Calculated properties

We ran GGA-PBEsol on AuCuGa2La (P4/nmm, No. 129) (remark: without LO-TO splitting) and found that its ω_max(Γ) is 230 cm^-1. When CoNiCu6 (R3m) is calculated with EAM (force field) (remark: without LO-TO splitting), the ω_max(Γ) is 297 cm^-1. When CoNi5Pd (R3m, No. 160) is calculated with PET-OMat-S (machine-learned potential) (remark: without LO-TO splitting), the ω_max(Γ) is 285 cm^-1. We ran r²SCAN on VCrFeSi (F-43m) (remark: doubtful; without LO-TO splitting) and found that its ω_max(Γ) is 373 cm^-1. We ran PET-MAD-S 1.6 (machine-learned potential) on RuSc2Zn2 (I4/mmm, No. 139) (remark: doubtful: it relaxed to a cell whose proportions differ from the given one's by over 8%; without LO-TO splitting) and found that its ω_max(Γ) is 301 cm^-1. We ran GGA-PBEsol on V4C2PS (P-6m2) (remark: without LO-TO splitting) and found that its ω_max(Γ) is 674 cm^-1. We ran PET-OMat-S (machine-learned potential) on CoCuPt2 (P4/mmm, No. 123) (remark: without LO-TO splitting) and found that its ω_max(Γ) is 232 cm^-1. When CuHfMgNi (F-43m, No. 216) is calculated with GGA-PBEsol (remark: without LO-TO splitting), the ω_max(Γ) is 292 cm^-1. When AlCo3Zr2 (P6_3/mmc, No. 194) is calculated with EAM (force field) (remark: without LO-TO splitting), the ω_max(Γ) is 377 cm^-1. When NaPoSe2 (I4_1/amd, No. 141) is calculated with PET-MAD-S 1.6 (machine-learned potential) (remark: without LO-TO splitting), the ω_max(Γ) is 167 cm^-1. We ran GGA-PBEsol on AlZn3 (P4/mmm, No. 123) (remark: without LO-TO splitting) and found that its ω_max(Γ) is 234 cm^-1. We ran GGA-PBEsol on As2BeK2Rb2 (R-3m, No. 166) (remark: without LO-TO splitting) and found that its ω_max(Γ) is 775 cm^-1.